Calculated properties

- orthorhombic Pt2GeSi [Pmn21, no. 31], (100) facet, slab thickness = 7.3 Å: r²SCAN WF 4.9 eV
- monoclinic NbTaSe2Te2 [Cm, no. 8], two-dimensional crystal, layer count 2: PBE+D3(BJ) (remark: doubtful) WF 5.1 eV